* a Si dangling bond (backed by three N) near the interface of Si3N4 on the polar faces of GaN, 1.0 Å into the amorphous Si3N4 from interface 2, the N face, (000-1), of GaN against Si3N4, total charge +1, reaction: Si-H + H on an anion → bare Si + H2: HISS + transition-state theory with a kT/h prefactor (remark: one path at one site in one model; the bonds that change differ from those named; not checked against measurements) log10 of the zero-point-corrected forward rate per second (at 125 °C) -10.9, log10 of the zero-point-corrected forward rate per second (at 400 °C) -1.0, log10 of the zero-point-corrected reverse rate per second (at 125 °C) 8.4, log10 of the zero-point-corrected reverse rate per second (at 400 °C) 10.5
* host Hf-O bond close to the interface of an amorphous HfO2 film on amorphous In2O3, 2.0 Å into the amorphous HfO2 from interface 1, total charge 0, reaction: Hf-O + H2O → Hf-OH + H-O: HSE06 + transition-state theory with a kT/h prefactor (remark: one path at one site in one model; the bonds that change differ from those named; may include a change elsewhere in the stack; not checked against measurements) log10 of the zero-point-corrected forward rate per second (at 125 °C) -4.9, log10 of the zero-point-corrected forward rate per second (at 400 °C) 2.6, log10 of the zero-point-corrected reverse rate per second (at 125 °C) -4.7, log10 of the zero-point-corrected reverse rate per second (at 400 °C) 2.7